r²SCAN molecular dynamics gives the recoil ejection of HfCl from the surface of originally bare monoclinic HfO₂(1̄11) on which O has been replaced by 2 Cl at 0.8 per nm² (E_kick = 19.76 eV away from the surface along its normal, on HfCl as a whole incl. bridging ligands, single run, 6 Hf-O and 1 Cl-Hf anchoring bonds, Hf 2.45 Å below the topmost atom, 1.31 nm² cell, 0 K, fragment tracked as kicked atoms with attached ligands, dissociated ones removed) a Δz(t = 13.88 fs) of the outgoing fragment of 0.57 Å, a Δz(t = 25.47 fs) of the outgoing fragment of 1.01 Å, a Δz(t = 40.42 fs) of the outgoing fragment of 1.53 Å, a Δz(t = 56.65 fs) of the outgoing fragment of 2.03 Å, a Δz(t = 73.54 fs) of the outgoing fragment of 2.51 Å and a Δz(t = 93.47 fs) of the outgoing fragment of 3.02 Å.